Simulation summary

* hydroxylated β-Ga2O3(010), with 5.8 terminal OH and 5.8 bridging OH per nm², surface Ga atom (bonded to 5 O, and to Br of the adsorbate; 1.7 Å below the adsorbate-free surface's top heavy atom) beside reacted HBr (split into Br (on Ga) and H (on O)), coverage 0.73 per nm²: r2SCAN ΔSCF on r2SCAN+rVV10 geometries (remark: its lab check passed, but had no case like this; other products may be lower) Ga 2p3/2 BE shift from the substrate signal 0.01 eV, initial-state contribution to the substrate-referenced gallium 2p3/2 binding-energy shift -0.04 eV, Ga 2p3/2 final-state shift vs. the substrate line 0.05 eV